Calculated properties

We ran PBEsol on HSE06 geometries on Hg on Mg's site in MgO in Fm-3m (charge +1, spin 1/2, about D4h symmetry, nucleus: Mg with 6 O at 2.05 to 2.10 Å, 4.26 Å from the atom with the most spin, mean of 4 alike) (remark: the isotropic part lacks core polarization) and found that its isotropic ²⁵Mg hyperfine coupling a is -1.00 MHz and its axial ²⁵Mg hyperfine coupling b (A∥ = a + 2b) is -0.41 MHz.